First-principles data

Task: estimate the PET-MAD-S 1.6 (machine-learned potential) result for BiIn3PAs3 in Amm2.
Answer: lowest optical phonon at the zone centre (negative if imaginary) 29.25 cm⁻¹

Task: estimate the DFT (PBE) result for orthorhombic HfWSiGe in Pmmm, no. 47.
Answer: lowest optical phonon at the zone centre (negative if imaginary) -87.48 cm⁻¹

Q: What does DFT (PBEsol) give for rhombohedral ordered W$_{0.8}$Mo$_{0.2}$ in R$\bar{3}$m, no. 166 (biaxial ε$_{∥}$ = +1%, (0001) plane)?
A: The lowest optical phonon at the zone centre (negative if imaginary) is 160.9 cm⁻¹.

Task: estimate the MACE-MPA-0 (machine-learned potential) result for hexagonal Ti$_{3}$Ni$_{3}$GeSi$_{2}$ in P$\bar{6}$, no. 174.
Answer: lowest optical phonon at the zone centre (negative if imaginary) 118.6 cm⁻¹

Q: What does PET-OMat-S (machine-learned potential) give for orthorhombic CoPd$_{3}$Si$_{8}$ in Cmmm, no. 65?
A: The lowest optical phonon at the zone centre (negative if imaginary) is 29.17 cm⁻¹.

Task: estimate the DFT (PBEsol) result for D03-ordered Fe$_{3}$Al (at a pressure of 10 GPa).
Answer: lowest optical phonon at the zone centre (negative if imaginary) 240.5 cm⁻¹

Task: estimate the PET-OMAD-S (machine-learned potential) result for trigonal ordered CdSe$_{0.5}$Te$_{0.5}$ in P3m1, no. 156.
Answer: lowest optical phonon at the zone centre (negative if imaginary) 29.13 cm⁻¹

Q: What does r2SCAN meta-GGA give for Sr2PbO4-type Cd$_{2}$SnO$_{4}$?
A: The lowest optical phonon at the zone centre (negative if imaginary) is 76.93 cm⁻¹.